First-principles data

Calculations on (111) cleavage through a layer of substitutional Rh on Cu sites in copper (space group Fm-3m) (Γ_Rh = 4.52 nm⁻² (1 per 4 primitive 2D cells), cell charge q = 0, cleaved between atomic planes spaced by 2.06 Å) with r2SCAN (remark: not checked against measurements) yield a change in the work of rigid separation from the pure host value, per rhodium atom of 0.17 eV, a maximum traction under rigid separation of 23.9 GPa and a relative change in peak traction with respect to the pure crystal of 7.3 %.
Calculations on (111) cleavage through a layer of substitutional Rh on Al sites in aluminum (space group Fm-3m) (Γ_Rh = 3.63 nm⁻² (1 per 4 primitive 2D cells), cell charge q = 0, cleaved between atomic planes spaced by 2.30 Å) with PBEsol on rescaled r²SCAN geometries (remark: not checked against measurements) yield a change in the work of rigid separation from the pure host value, per rhodium atom of 0.49 eV, a σ_max of the rigid traction–separation curve (estimated at the r²SCAN peak position) of 14.7 GPa and a relative change in peak traction compared with the pure crystal, estimated at the r2SCAN peak opening of 20.7 %.